First-principles data

Q: What does GGA-PBEsol give for Cs2CoS2F (P-3m1) (uniaxial strain ∥ [0001]: +0.75%)?
A: The V/N is 21.2 Å^3/atom.